Relaxed structures from a DFT study of the etch step *GaF + *NH + HF(g) → *GaF-F + *NH-H (HF splitting its H-F bond over GaF and NH) on GaN(10-10), with one F on each top Ga and one H on each top N

They can include metastable forms, forms that only their symmetry keeps from distorting, and reference structures, such as a clean host or a free molecule. Many lattices were held, and may come from another functional. Learned potentials proposed many of the starting structures, and made any amorphous part.

A slab (13 F, 48 Ga, 13 H and 48 N atoms), relaxed in r2SCAN+rVV10 with the first 60 atoms held:
122
Lattice="10.8451 0 0 -4.9375 9.0948 0 0 0 27.5" pbc="T T F"
F 1.775 0.061 6
F 4.566 1.577 6
F 7.358 3.093 6
F -0.695 4.609 6
F 2.098 6.124 6
F 4.889 7.641 6
H 8.356 1.256 6.646
H 0.303 2.772 6.646
H 3.095 4.287 6.646
H 5.887 5.803 6.646
H -2.166 7.319 6.646
H 0.626 8.835 6.646
Ga 1.409 0.735 7.594
N 8.537 0.923 7.599
Ga 4.201 2.25 7.594
N 0.484 2.439 7.599
Ga 6.993 3.766 7.594
N 3.276 3.954 7.599
Ga -1.06 5.282 7.594
N 6.068 5.47 7.599
Ga 1.732 6.798 7.594
N -1.985 6.986 7.599
Ga 4.524 8.314 7.594
N 0.807 8.502 7.599
Ga 6.811 0.772 8.478
N 3.098 0.953 8.52
Ga -1.242 2.288 8.478
N 5.89 2.469 8.52
Ga 1.55 3.803 8.478
N -2.163 3.984 8.52
Ga 4.343 5.319 8.478
N 0.629 5.5 8.52
Ga -3.711 6.835 8.478
N 3.421 7.016 8.52
Ga -0.918 8.351 8.478
N -4.632 8.532 8.52
Ga 0 0 10.345
N 7.122 0.199 10.312
Ga 2.792 1.516 10.345
N -0.931 1.714 10.311
Ga 5.585 3.031 10.345
N 1.862 3.23 10.311
Ga -2.469 4.547 10.345
N 4.654 4.746 10.312
Ga 0.324 6.063 10.345
N -3.399 6.262 10.312
Ga 3.116 7.579 10.345
N -0.607 7.778 10.311
Ga 5.423 0 11.237
Ga 8.214 1.516 11.238
Ga 0.162 3.032 11.237
Ga 2.954 4.548 11.237
Ga 5.746 6.063 11.238
Ga -2.307 7.579 11.237
N 1.7 0.198 11.264
N 4.492 1.714 11.264
N 7.284 3.23 11.265
N -0.769 4.745 11.264
N 2.024 6.261 11.264
N 4.816 7.777 11.264
Ga 1.397 0.759 13.101
N 8.521 0.96 13.076
Ga 4.19 2.276 13.101
N 0.466 2.472 13.074
Ga 6.979 3.789 13.102
N 3.259 3.989 13.073
Ga -1.072 5.305 13.1
N 6.049 5.504 13.071
Ga 1.721 6.822 13.099
N -2.003 7.02 13.072
Ga 4.51 8.338 13.1
N 0.793 8.537 13.072
Ga 6.819 0.763 13.997
N 3.097 0.96 14.028
Ga -1.232 2.277 13.999
N 5.886 2.475 14.037
Ga 1.561 3.787 13.996
N -2.165 3.987 14.029
Ga 4.351 5.306 13.996
N 0.629 5.502 14.026
Ga 7.137 6.827 13.99
N 3.42 7.021 14.03
Ga -0.91 8.341 13.989
N 6.207 8.541 14.031
N 7.126 0.206 15.826
N -0.92 1.721 15.837
N 1.867 3.223 15.829
N 4.652 4.745 15.825
N 7.44 6.258 15.812
N -0.602 7.784 15.814
Ga 10.835 0.014 15.872
Ga 2.791 1.52 15.871
Ga 5.575 3.047 15.878
Ga 8.362 4.565 15.862
Ga 0.315 6.09 15.855
Ga 3.106 7.602 15.864
N 1.714 0.153 16.729
Ga 0.171 3.037 16.736
Ga 2.961 4.542 16.747
N -0.757 4.73 16.733
N 2.035 6.24 16.737
Ga -2.292 7.551 16.734
Ga 8.227 1.501 16.758
N 4.51 1.685 16.758
N 7.303 3.203 16.755
Ga 5.757 6.045 16.75
N 4.828 7.747 16.752
Ga 0.496 9.077 16.758
H 1.632 0.439 17.713
H 4.298 1.975 17.722
H 7.121 3.546 17.706
H -0.936 5.065 17.688
H 1.851 6.574 17.691
H 4.645 8.083 17.705
F 6.129 5.349 18.344
F -1.921 6.854 18.326
F 0.903 8.375 18.34
F 8.646 0.829 18.351
F 0.52 2.561 18.438
F 3.264 3.929 18.386
F 2.611 1.339 19.134
H 1.944 2.012 19.09
